Compound & Symmetry & System & Functional & Result \\
\hline
La2Sc3P4As & Imm2 & +2.4% biaxial strain in the (010) plane, other dimensions held & PBEsol & DOS near E_F (about ±0.2 eV) 0.131 states/eV per atom; ΔE vs. the undeformed cell 16.50 meV/atom; mean in-plane stress (negative in compression) 4.702 GPa \\
rhombohedral SnYN2 & R-3m, No. 166 & - & optB88-vdW & DOS near E_F (about ±0.2 eV) 0.740 states/eV per atom; ⟨v_F⟩ 2.840 10⁵ m/s \\
tetragonal Sn2PtLaSi & I4mm, No. 107 & - & MS1 & DOS near E_F (about ±0.2 eV) 0.273 states/eV per atom \\
orthorhombic copper germanium telluride & Imm2, No. 44 & +2% biaxial strain in the (010) plane, other dimensions held & HSE06 & DOS near E_F (about ±0.2 eV) 0.077 states/eV per atom; ΔE vs. the undeformed cell 8.011 meV/atom; mean in-plane stress (negative in compression) 2.248 GPa \\
In2BNAs2 & Cm & on the lattice of In2BNP2 & LDA & DOS near E_F (about ±0.2 eV) 0.088 states/eV per atom \\
orthorhombic MoSi & Cmcm, No. 63 & - & HSE06 & DOS near E_F (about ±0.2 eV) 0.264 states/eV per atom; ⟨v_F⟩ 4.394 10⁵ m/s \\
LaCu2GeSi & I4mm & - & HSE06 & DOS near E_F (about ±0.2 eV) 0.240 states/eV per atom; polycrystalline shear modulus in the Voigt-Reuss-Hill approximation 65.48 GPa; Hill-averaged Young's modulus 162.0 GPa; elastic constant C11 189.9 GPa; elastic constant C12 43.64 GPa; elastic constant C13 76.18 GPa \\
WNi3In2 & P4/mmm & - & SCAN+rVV10 & DOS near E_F (about ±0.2 eV) 0.667 states/eV per atom \\